Calculated properties

compound & space group & system & method & remark & result \\
\hline
Mo1 Nb4 S10 & R3m, #160 & - & rev-vdW-DF2 & - & N(E) within ~0.4 eV of E$_{F}$ 0.587 states/eV per atom \\
NbFe4Pd & F-43m & neutral Nb-on-Pd antisite, 24-atom cell, from the pure elements & HSE06 hybrid DFT & doubtful: it includes the strain energy of another functional's geometry & formation enthalpy 1.22 eV \\